Within LAK on r²SCAN geometries, an O atom (neighbours Zn at 1.92 Å (which has 4 O), In at 2.09 Å (5 O), In at 2.13 Å (5 O); 2.6 Å from the defect) at an O vacancy (charge +1; the missing O was bonded to 2 In, 1 Ga and 1 Zn; nearest metals In at 1.8 Å, In at 2.1 Å, Ga at 2.1 Å, Zn at 2.7 Å and In at 3.1 Å) in a-InGaZnO$_{4}$ (remark: not checked against measurements; a learned potential made the glass) is found to have a ¹⁷O isotropic hyperfine coupling constant of -81.0 MHz, a principal ¹⁷O hyperfine coupling constant of smallest magnitude of -72.0 MHz, an intermediate-magnitude principal value of the ¹⁷O hyperfine tensor of -72.0 MHz and a principal value of A(¹⁷O) with the largest magnitude of -100 MHz.